r2SCAN predicts that tetragonal PtNi3Ca2Sb4 (No. 115) has a Ni 3d electron count per atom (filled states) of 9.0, an occupied Ni 3d band centre relative to EF of -1.89 eV, a Pt 5d electron count per atom (filled states) of 9.2, an occupied Pt 5d band centre relative to EF of -3.63 eV, a Sb 5s electron count per atom (filled states) of 1.7 and an occupied Sb 5s band centre relative to EF of -10.01 eV.